DFT results

We ran r²SCAN on TaMoIr2Co4 in Cmmm and found that its magnetization M is 0.29 μ_B/atom.
We ran MACE-MPA-0 (machine-learned potential) on W2Ru5Co in Amm2 and found that its Hill-averaged shear modulus GH is 151.7 GPa, its modulus of elasticity (Hill average) is 396.9 GPa, its Hill-averaged Poisson ratio is 0.308, its polycrystalline longitudinal sound velocity is 6.294 km s⁻¹, its polycrystalline transverse sound velocity is 3.315 km s⁻¹ and its Debye characteristic temperature from elastic data is 457.7 K.
When dicalcium diarsenate (Ca2As2O7) in P-1 is calculated with PBE0-1/3, the strong-absorption onset (α = 10 μm⁻¹) is 8.096 eV, the reflectance at 589 nm is 5.565 %, the index of refraction at 589 nm is 1.617, the extinction coefficient at 589 nm is 0.000, the index of refraction at 193 nm is 1.777 and the extinction coefficient at 193 nm is 0.000.
When Mg3Lu4Al in P4/mmm is calculated with HSE, the c33 is 70.70 GPa, the c44 is 62.23 GPa, the Hill-averaged Poisson ratio is 0.215, the polycrystalline longitudinal sound velocity is 3.855 km s⁻¹, the polycrystalline transverse sound velocity is 2.323 km s⁻¹ and the Debye characteristic temperature from elastic data is 261.4 K.
We ran PET-OMAD-S (machine-learned potential) on TaIr3Al2 in P4/mmm and found that its c44 is 137.2 GPa, its Hill-averaged Poisson ratio is 0.285, its polycrystalline longitudinal sound velocity is 5.066 km s⁻¹, its polycrystalline transverse sound velocity is 2.776 km s⁻¹ and its Debye characteristic temperature from elastic data is 381.2 K.
We ran PET-OMat-S (machine-learned potential) on Mn2HfZr2S8 in C2/m and found that its cell volume per atom is 21.7 Å3/atom.
When W2Re2S5Te3 in P3m1 ((0001)-plane biaxial strain: +1%) is calculated with revTPSS, the electronic DOS in a window of about ±0.4 eV centered on the Fermi energy is 0.375 states/eV per atom.
We ran LDA on HgMg2Zn2SeTe4 in Cm (remark: doubtful: it includes the strain energy of another functional's geometry) and found that its formation energy is -0.48 eV per atom.
When Ca2Al2Se5 in P-3m1 is calculated with rSCAN, the electron effective mass m* is 0.22 m_0.
We ran GGA-PBEsol on KMg4Sb3 in R-3m and found that its hole conductivity effective mass (directional harmonic mean) is 0.257 m_0.
We ran PET-OMat-S (machine-learned potential) on Fe13Ge3 in Pm-3m (-3% uniaxial deformation along [111]) and found that its elastic strain energy is 9.865 meV per atom and its σ (uniaxial, tension positive) is -9.612 GPa.
When La6YSe8 in Fm-3m is calculated with HSE, the formation energy is -2.21 eV per atom.